Simulation summary

## nitrogen ingress at the (111) face of rhodium, 3 N adatoms per cell (5.3 per nm²), the least tightly bound one going from its lowest-energy absorbed state up to 2.15 Å deep to the lowest-energy one 2.15–4.3 Å deep, the rest staying on the surface
r2SCAN+rVV10 on rescaled rev-vdW-DF2 geometries results
remark: not checked against measurements; the slab may have a lower magnetic state
overall classical barrier height (ZPE excluded): 2.23 eV

## one Hf atom on free-standing monolayer InSe with one Se vacancy in the upper face
rev-vdW-DF2 on r2SCAN+rVV10 geometries results
remark: the same calculation in r2SCAN+rVV10 missed its lab check; the atom pulls one of the sheet's from its place; a lower state that displaces an atom of the sheet isn't counted
binding energy at the most stable site, relative to the free atom (positive = bound): 5.38 eV
energy of the lowest-energy site referenced to the adatom on the pristine sheet: -0.63 eV

## Mn–Ru pair (neutral atoms, isolated), most stable electronic state found, E = 0 for the dissociated atoms
scalar-relativistic MP2 results
remark: not checked against measurements
V(r = 0.3 Å): 7242.2 eV
V(r = 0.35 Å): 4847.1 eV
V(r = 0.4 Å): 3379.0 eV
V(r = 0.45 Å): 2417.0 eV
V(r = 0.5 Å): 1771.7 eV
V(r = 0.7 Å): 532.2 eV

## N on O's site in a stack of monoclinic HfO2(001) between TaC(001) electrodes, N = 7.5×10¹³ cm⁻², 2.1 Å from the electrode's outermost plane at interface 1, site with 2 Hf and 1 Ta bonds
LAK results
remark: one site in one model; not checked against measurements
defect formation energy at the electrode Fermi level, referenced to N2 and O2 molecules: 2.96 eV

## Ru(10-15) with adsorbed CH3C
optB88-vdW//rev-vdW-DF2 results
remark: the same calculation in rev-vdW-DF2 missed its lab check
formation energy relative to CH4(g) and H2(g): 1.05 eV

## Si(111), with one H on each top Si atom, etch step I(g) → I (on the site's own Ge), with the surface's Ge-I parted (the first reaction of I• near the Ge-Si back bond of (*Si)GeI3), 1.15 nm² cell
HSE06-D3(BJ)//r2SCAN+rVV10 results
remark: not checked against measurements; without the halogen atom's spin-orbit coupling
ΔE_ads before reaction (negative if bound): -0.59 eV
energy of the product relative to the separated reactants: -0.62 eV

## N,N'-dimethylacetamidinate (Me-amd) dissociation Al(Me-amd)(CH3)2* → Al(CH3)2* + Me-amd* on Al/Rh-terminated RhAl(110), Me-amd: N,N'-dimethylacetamidinate
harmonic transition-state theory on RPBE//rev-vdW-DF2 results
remark: only an estimate, as no saddle converged
log10 of the reverse rate coefficient in s⁻¹ per surface site at 300 °C, for unit coverages of the reacting species: 8.9
reactive sticking coefficient at 300 °C (log10): -12.4

## a-HfO2 slab with 6.7 surface OH per nm², reaction [C4H10N]* + HfCp(NMe2)3 → NMe2* + [C4H10N]Hf(C5H5)(NMe2)2 (HfCp(NMe2)3 = (cyclopentadienyl)tris(dimethylamido)hafnium) at a full inhibitor layer of butylamine (bound by BuNH2 + OH* → C4H10N* + H2O; 4.2 per nm²), less one molecule per cell,, in-plane cell area 1.19 nm², pressure of the gas 10 Pa
transition-state theory on r2SCAN+rVV10 results
remark: not checked against measurements; from a constrained structure, not a true saddle; in the adsorbed product the ligand only bridges to the surface; one patch of a glass that a learned potential made; the constraint may raise the top; with estimated vibrations
log10 of the site-normalised net rate (s⁻¹) at 150 °C, parallel reactions not considered: -13.7
log10 of the site-normalised net rate (s⁻¹) at 250 °C, parallel reactions not considered: -12.5
log10 of the site-normalised net rate (s⁻¹) at 350 °C, parallel reactions not considered: -11.6